Computed values

Crystal; Space group; System; Theory; Result; experiment
BaInPd; C2/m; (001) face, 22.8 Å thick film; r2SCAN; electronic density of states near the Fermi level (within about 0.2 eV) 0.620 states/eV per atom; -
InMg3Zn2; -; (110) thin film, ca. 9 Å thick, in the ordered crystal's own setting, outermost Mg sites occupied by Ca; HSE06; electronic density of states near the Fermi level (within about 0.2 eV) 0.360 states/eV per atom; -
Ga2S4Sr; Cccm; As substituting for S (As(S)) (site 1 of 2), sublattice concentration 1/32; HSEsol; "calculated largest gap near EF 1.855 eV; calculated electronic gap between occupied and empty levels 1.367 eV; net μ_spin per cell 1 μB; largest single-site spin moment (m_max) 0.362 μB"; undoped Ga2S4Sr (orthorhombic, Fddd): band gap 4.4 eV
SSeW3; Cmcm; -; rVV10; electronic density of states near the Fermi level (within about 0.4 eV) 0.781 states/eV per atom; -